Calculated properties

LAK on r²SCAN geometries predicts that an O atom (bonded to 3 In and 1 Zn; 3.61 Å from the defect) at interstitial H (charge +1; as a hydroxyl; nearest metals In at 2.6 Å, Zn at 2.7 Å, In at 2.8 Å, Ga at 3.0 Å and In at 3.1 Å) in InGaZnO₄ (amorphous, low density, 5.53 g/cm³) (remark: such values missed their lab check; a learned potential made the glass) has a ¹⁷O C_Q of 2.54 MHz. HSE06 on r²SCAN geometries predicts that an O atom (bonded to 2 Ga and 1 Zn; 3.13 Å from the defect) at an O vacancy holding one H (charge -1; as H on metal; the missing O was bonded to 2 In and 1 Ga; nearest metals Ga at 1.8 Å, In at 1.8 Å, In at 2.0 Å, Ga at 3.2 Å and Ga at 3.2 Å) in amorphous In-Ga-Zn oxide (In:Ga:Zn = 1:3:2) (remark: such values missed their lab check; a learned potential made the glass; it may ionize in a larger cell; metals trap two of the electrons, and in HSE06 such forms are almost never as stable as charge +1) has a ¹⁷O C_Q of 4.99 MHz. LAK on r²SCAN geometries gives an O atom (bonded to 2 In and 2 Zn at 1.99 to 2.31 Å) in amorphous multicomponent oxide with In, Ga and Zn cations in a mole ratio of 1:1:2 (defect-free, melt-quenched sample 5) (remark: such values missed their lab check; a learned potential made the glass) a ¹⁷O C_Q of 1.33 MHz. HSE06 on r²SCAN geometries predicts that an O atom (bonded to 1 In and 3 Zn; to 3 Zn without the defect; 3.84 Å from the defect) at an O vacancy holding one H (charge -1; as H on metal; the missing O was bonded to 1 In, 1 Ga and 2 Zn; nearest metals In at 1.9 Å, Ga at 1.9 Å, Zn at 2.4 Å, Zn at 2.4 Å and Zn at 3.4 Å) in amorphous multicomponent oxide with In, Ga and Zn cations in a mole ratio of 2:1:3 (remark: such values missed their lab check; a learned potential made the glass; it may ionize in a larger cell; metals trap two of the electrons, and in HSE06 such forms are almost never as stable as charge +1) has a ¹⁷O C_Q of -2.87 MHz.